SrMo6Se8 (space group R-3), Ti substituting for Mo, 1 in 12 | HSE06 (remark: doubtful: the average over energy may be far from the value at the Fermi level itself, and can even change the other way) | density of states N(E) averaged over approximately EF ± 0.4 eV: 0.170 states/eV per atom